Calculated properties

* wurtzite aluminium nitride (P63mc), silver incorporated on the aluminum sublattice, direction-averaged, defect charge -2, carrier-phonon scattering not included: PBEsol (partly with r2SCAN force constants) + T-matrix and Boltzmann transport (remark: the same calculation in r2SCAN missed its lab check on dopants that give free carriers; the defect's scattering is probably a little low; from a small supercell, whose images affect the defect strongly) lattice thermal conductivity (LTC) with 1 × 10^17 defects/cm^3 at T = 300 K 310 W/m-K, lattice thermal conductivity at 300 K for a defect concentration of 1 × 10¹⁸ cm⁻³ 296 W/m-K, lattice thermal conductivity κl (300 K, 1e19 defects/cm³) 238 W/m-K, κph (T = 300 K, N_def = 1 × 10²⁰ cm⁻³) 107 W/m-K, lattice thermal conductivity κL (300 K, 1e21 defects/cm³) 28.6 W/m-K
* 4H-carborundum, silicon monovacancy (V_Si), polytype 4H, site Si_h, q = +2, N_def = 1E20 cm^-3, carrier scattering excluded: r2SCAN + T-matrix and Boltzmann transport (remark: this method missed its lab check on dopants that give free carriers; the defect's scattering is probably a little low; the change in the bonds probably reaches beyond the atoms calculated; a lower structure may have been missed; this charge state may not be the stable one; sensitive to a small gap between the defect's levels) κL (⊥ c, 300 K) 144 W/m-K, κL ∥ c at 300 K 132 W/m-K
* rock-salt magnesium monoxide, phosphorus interstitial, defect charge +3, concentration 1e20 cm⁻³, carrier-phonon scattering not included: r2SCAN + T-matrix and Boltzmann transport (remark: this method missed its lab check on dopants that give free carriers; the defect's scattering is probably a little low) κph at 300 K for a 20 nm phonon-boundary scattering length 12.8 W/m-K, κph at 300 K for a 100 nm phonon-boundary scattering length 17.9 W/m-K, κph at 300 K for a 1000 nm phonon-boundary scattering length 23.4 W/m-K
* α-aluminum(III) oxide, phosphorus incorporated on the oxygen sublattice, 1 × 10²⁰ cm⁻³ neutral defects, each with 1 unpaired spin: PBEsol (partly with r2SCAN force constants) + T-matrix and Boltzmann transport (remark: the same calculation in r2SCAN missed its lab check; leaves out scattering by the defect's spin or reorientation) κL (⊥ c, 300 K) 27.5 W/m-K, κL ∥ c at 300 K 27.4 W/m-K
* ZnInGaO4 (R3m), Fe on Zn's site, ordered model, charge +1, 5 unpaired electrons, no free-carrier scattering, 1e20 defects/cm³: r2SCAN + T-matrix and Boltzmann transport (remark: this method missed its lab check on dopants that give free carriers; the defect's scattering is probably a little low; leaves out scattering by the defect's spin or reorientation; the real, disordered material conducts heat much less well) κL (⊥ c, 300 K) 26.0 W/m-K, κL ∥ c at 300 K 19.2 W/m-K
* diamond (carbon), iodine at a substitutional site, charge state +1, free-carrier scattering neglected: r2SCAN + T-matrix and Boltzmann transport (remark: this method missed its lab check on dopants that give free carriers; rough, as it's largely extrapolated to long waves) lattice thermal conductivity κL (300 K, 1e21 defects/cm³) 85.5 W/m-K
* wurtzite gallium mononitride (P63mc), arsenic incorporated on the gallium sublattice, defect charge +2, conc. 1E20 cm-3, w/o free-carrier scattering, directional avg.: r2SCAN + T-matrix and Boltzmann transport (remark: this method missed its lab check on dopants that give free carriers; the defect's scattering is probably a little low) κph at 300 K for a 20 nm phonon-boundary scattering length 18.3 W/m-K, κph at 300 K for a 100 nm phonon-boundary scattering length 46.1 W/m-K, κph at 300 K for a 1000 nm phonon-boundary scattering length 101 W/m-K
* bromellite (beryllium monoxide), fluorine interstitial, defect charge -1, concentration 1e20 cm⁻³, carrier-phonon scattering not included: PBEsol (partly with r2SCAN force constants) + T-matrix and Boltzmann transport (remark: the same calculation in r2SCAN missed its lab check on dopants that give free carriers; the defect's scattering is probably a little low) κL (⊥ c, 300 K) 151 W/m-K, κL ∥ c at 300 K 150 W/m-K
* diamond-cubic germanium, aluminum at a substitutional site, charge state -1, free-carrier scattering neglected: HSE06 (partly with r2SCAN force constants) + T-matrix and Boltzmann transport (remark: the same calculation in r2SCAN missed its lab check on dopants that give free carriers) lattice thermal conductivity (LTC) with 1 × 10^17 defects/cm^3 at T = 300 K 66.5 W/m-K, lattice thermal conductivity at 300 K for a defect concentration of 1 × 10¹⁸ cm⁻³ 66.3 W/m-K, lattice thermal conductivity κl (300 K, 1e19 defects/cm³) 65.1 W/m-K, κph (T = 300 K, N_def = 1 × 10²⁰ cm⁻³) 56.0 W/m-K, lattice thermal conductivity κL (300 K, 1e21 defects/cm³) 31.6 W/m-K